{"compound": "(101)-oriented alpha-cristobalite SiO2 with 4.9 Q3 Si-OH surface sites per nm²", "system": "band of the Si-O stretch of OH bonded to Si (mixed with the motion of the slab's own bonds; 2 modes per cell) at the reacting site before the step Hf-O-H* + SiCl4 → Hf-O-SiCl3* + HCl (earlier: HfCl4 binds at O-H and loses Cl as HCl, then H2O replaces the grafted group's Cl with OH, releasing HCl (three times)), supercell cross-section 1.6 nm²", "method": "r2SCAN+rVV10", "remark": "such values missed their lab check in r2SCAN+rVV10", "lowest harmonic frequency in the band [cm⁻¹]": 934, "position of the band's highest-lying mode in the harmonic approximation [cm⁻¹]": 960}
{"compound": "a single Mo adatom on Mo(110) with Ge in a quarter of its top layer", "method": "transition-state theory on r2SCAN+rVV10", "remark": "not checked against measurements; the added element's arrangement is assumed", "rate constant k_hop(25 °C) per path, easiest direction [s⁻¹]": 0.0065, "rate constant k_hop(100 °C) per path, easiest direction [s⁻¹]": 5.2, "rate constant k_hop(250 °C) per path, easiest direction [s⁻¹]": 11000, "rate constant k_hop(400 °C) per path, easiest direction [s⁻¹]": 720000}
{"compound": "gas-phase reaction ZrCl3(OEt) → ZrCl3(OH) + C2H4", "method": "transition-state theory on ωB97M-V//PBE0-D3(BJ)", "remark": "not checked against measurements", "log10[k∞(200 °C)/s⁻¹]": -14.6, "log10[k∞(300 °C)/s⁻¹]": -9.6, "log10[k∞(400 °C)/s⁻¹]": -6.1}
{"compound": "amorphous ternary oxide containing indium and zinc in a mole ratio of 2 to 1", "system": "interstitial H (charge 0; with a neutral H atom or a hole on O)", "method": "HSE06 on r2SCAN geometries", "remark": "not checked against measurements; a learned potential made the glass; such forms are almost never the stable ones; most sites ionize in HSE06", "total In, Ga and H hyperfine broadening of the ESR signal (1σ), average of 4 sites [mT]": 23.5, "rms width of the whole ESR spectrum from In, Ga and H hyperfine splittings (smallest of 4 sites) [mT]": 18.5, "square root of the second central moment of the full In, Ga and H EPR hyperfine pattern, maximum over 4 sites [mT]": 33.5, "standard deviation (1σ) across 4 sites of the overall rms ESR linewidth from In, Ga and H hyperfine coupling [mT]": 6.9}
{"compound": "wurtzite AlN co-doped with Zn (12.5% of cation sites) and Si (12.5% of cation sites)", "system": "0 GPa, Al36Zn6Si6N48 quasirandom supercell, single configuration, one polar domain", "method": "DFT (LDA)", "remark": "the same calculation in r2SCAN+rVV10 missed its lab check", "piezoelectric strain constant d33 [pm/V]": 5.1, "piezoelectric strain constant d31 [pm/V]": -2.3, "piezoelectric strain constant d15 [pm/V]": -3.5, "piezoelectric strain coefficient d33,f of a laterally clamped film, along c [pm/V]": 3.76}
{"compound": "gaseous Sr(allyl)2", "system": "name: bis(allyl)strontium", "method": "binary-encounter-Bethe (BEB) theory on Hartree-Fock orbitals with an ωB97M-V threshold", "remark": "not checked against measurements", "total EI cross section (50 eV) [Å²]": 19.1, "total EI cross section (70 eV) [Å²]": 19.5, "total EI cross section (100 eV) [Å²]": 18.5, "total EI cross section (200 eV) [Å²]": 14.1, "total EI cross section (500 eV) [Å²]": 8.04, "total EI cross section (1000 eV) [Å²]": 4.82}
{"compound": "LiNbO3-type lithium tantalate", "system": "Mo replacing Ta", "method": "DFT-r2SCAN", "remark": "the spin is unsure", "local magnetic moment on the Mo atom in charge state -2, within its PAW sphere [μB]": 2.33}
{"compound": "gaseous SnEtCl3", "system": "name: trichloro(ethyl)tin", "method": "binary-encounter-Bethe (BEB) theory on Hartree-Fock orbitals with an ωB97M-V threshold", "remark": "not checked against measurements", "total EI cross section (12 eV) [Å²]": 0.155, "total EI cross section (15 eV) [Å²]": 1.71, "total EI cross section (20 eV) [Å²]": 5.95, "total EI cross section (30 eV) [Å²]": 11.8, "total EI cross section (50 eV) [Å²]": 16.6, "total EI cross section (70 eV) [Å²]": 17.4}
{"compound": "amorphous Al2O3 surface of 7.2 OH/nm² carrying the O-WF5* product of the WF6 step O-H* + WF6 → O-WF5* + HF", "system": "reaction WF5* + H2 → WHF4* + HF, 1.11 nm² supercell, gas pressure 10 Pa", "method": "transition-state theory on ωB97M-V//r2SCAN+rVV10", "remark": "not checked against measurements; one patch of a glass that a learned potential made; the precursor's own reaction is doubtful; the slab has a lower form", "log10(r_net / s⁻¹) per site at 150 °C, competing reactions neglected": -18.1, "log10(r_net / s⁻¹) per site at 250 °C, competing reactions neglected": -14.2, "log10(r_net / s⁻¹) per site at 350 °C, competing reactions neglected": -11.6, "log10(r_net / s⁻¹) per site at 450 °C, competing reactions neglected": -9.7}
{"compound": "β-silicon nitride", "system": "N antisite on the Si site, charge -2, spin 1/2, about C1 symmetry, nucleus: N with 1 N at 1.42 Å and 2 Si at 1.75 to 1.78 Å, 1.42 Å from the atom with the most spin", "method": "r2SCAN on HSE06 geometries", "¹⁴N nuclear quadrupole coupling constant [MHz]": 4.20, "Voronoi spin population of the atom [electrons]": 0.140}
{"compound": "gas-phase reaction SiCl2I2 → SiCl2 + I2", "method": "transition-state theory on PBE0-D3(BJ) with Lindemann falloff", "remark": "the same calculation in ωB97M-V missed its lab check on main-group rates", "lg(k/s⁻¹) at 300 °C in 100 Pa of N2": -13.5}
{"compound": "slab model of the antipolar orthorhombic Pbca Hf0.5Zr0.5O2 (001) surface (free-standing, 6 cation layers)", "system": "clean film at a biaxial strain of +3%, Hf planes alternating with Zr planes, indexed to a 10.0 × 5.2 × 5.1 Å bulk cell", "method": "r2SCAN+rVV10", "remark": "not checked against measurements", "average bond distance in metal layer 1 counting inward from the surface (mean of top and bottom) [Å]": 2.041, "average bond distance in metal layer 2 counting inward from the surface (mean of top and bottom) [Å]": 2.154, "average bond distance in metal layer 3 counting inward from the surface (mean of top and bottom) [Å]": 2.167}